Simulation summary

NiAsSe₃ (C2/m, monoclinic) was studied in rev-vdW-DF2, where its density of states within about 0.2 eV of the Fermi level equals 0.597 states/eV per atom. cubic perovskite MgKF₃ (Pm3̄m, cubic) (ε_biax = +0.5% in the (110) plane) was studied in DFT (LDA), where its calculated band gap equals 6.6 eV. In experiments on Ge3N4 (phase not stated), the static permittivity is 6.5 (film). β-Ge3N4 (P63/m) (+3% biaxial strain in the (0001) plane) was studied in DFT-PBEsol, where its static permittivity equals 10. InScSi₂O₇ (C2, monoclinic) was studied in PBE0, where its calculated smallest direct gap equals 6.267 eV.